rev-vdW-DF2 run on the reaction O2* → 2 O* on Si-terminated ZrSi2(021) (axes c < a < b) (remark: it probably has a faster way to split; the saddle is mainly another motion than the bond's breaking) finished: r‡(O–O), breaking bond = 1.51 Å, transition-state imaginary-mode wavenumber with immobile slab atoms, sign dropped = 139 cm⁻¹, q_ads(TS), net Bader charge = -1.42 e, zero-point energy correction to the forward activation energy = -0.02 eV